Computed values

SevenNet-0 (machine-learned potential) gives cubic sodium gadolinium ruthenium hydride NaGdRuH6 [F-43m] a lowest optical phonon at the zone centre (negative if imaginary) of 109.9 cm⁻¹.